Computed values

r2SCAN + Landauer transport run on C-decorated Σ9 (221)[1-10] symmetric tilt grain boundary in fcc Ir, interstitially segregated, 1.13 solute atoms per square nanometre (remark: this method missed its lab check on pure metals' clean boundaries; may not be converged) finished: segregation-induced change in GB specific resistance = 0.035 fΩ m², RA = 0.670 fΩ m², 1 − T̄ (T̄ = mean electron transmission probability) = 56.7 %, Landauer conductance per unit cross-sectional area = 0.8470 ×10¹⁵ S/m²
r2SCAN + Landauer transport run on interstitial N at the (112)[1-10] symmetric tilt grain boundary in C11b MoSi2, areal solute density 4.89 atoms/nm² (remark: this method missed its lab check on pure metals' clean boundaries; the solute changed the boundary's structure; may not be converged; sensitive to the cell, as the crystal has few channels) finished: segregation-induced change in GB specific resistance = 78.8 fΩ m², RA = 93.7 fΩ m², 1 − T̄ (T̄ = mean electron transmission probability) = 92.4 %, Landauer conductance per unit cross-sectional area = 0.009864 ×10¹⁵ S/m²